Calculated properties

a free-standing (101) film of 6 cation layers cut from tetragonal (P42/nmc) HfO2, indexed on a 3.6 × 3.6 × 5.2 Å cell, with 2 H2O taken up on each face, doped with 2 N for O and 1 O vacancy per 45 Å² cell, dopants in the outermost cation layer at the face with the lower vacuum level before doping by r2SCAN on r2SCAN+rVV10 geometries (remark: not checked against measurements; the doped film is only metastable) => N solution energy E_sol (NH3 as source, H2O as by-product) 1.479 eV per N